Sc2AlSn2 (space group Immm) by DFT-r2SCAN -> quadrupole coupling size (Al) 7.86 MHz, highest NQR line (Al) 2.23 MHz, field gradient Vzz (Sn) 15.3 ×10²¹ V/m², field gradient's asymmetry (Sn) 0.89
Sr3RhCu (space group P21/m) by DFT-r2SCAN -> elastic constant (C46) -3.1 GPa
YFePd6 (space group P4/mmm) by DFT-r2SCAN -> net moment 0.55 μB per atom
Na5Ti2S6 (space group C2/c) by DFT-r2SCAN -> magnetisation 0.037 T
RaHg2F8 (space group I422) by DFT-r2SCAN -> volume 18.9 Å³ per atom
RbK2YI6 (space group R3) by r2SCAN+rVV10 -> mean Bader basin volume (Rb) 29.8 Å³, mean Bader basin volume (K) 23.3 Å³, mean Bader basin volume (Y) 16.0 Å³, mean Bader basin volume (I) 58.5 Å³
RhPdSn (space group P63/mmc) by DFT-r2SCAN -> bulk modulus 176 GPa
Cu2InSn (space group Pmm2), 119Sn Mössbauer spectrum by DFT-r2SCAN -> mean isomer shift against CaSnO3 or SnO2 2.20 mm/s